At the r2SCAN meta-GGA level, an O atom (bonded to 1 In, 1 Ga and 2 Zn; 3.80 Å from the defect) at an O vacancy (charge 0; the missing O was bonded to 1 In, 1 Ga and 2 Zn; nearest metals Zn at 1.4 Å, Zn at 1.7 Å, In at 2.3 Å, Ga at 2.7 Å and Ga at 3.1 Å) in InGaZnO4 (amorphous, quench rate = 3 K/ps) (remark: such values missed their lab check; a learned potential made the glass; includes a lasting rearrangement of the glass; the sign means little, as η is near 1) shows a ¹⁷O quadrupolar coupling constant C_Q of 1.98 MHz and an EFG tensor asymmetry of 0.97.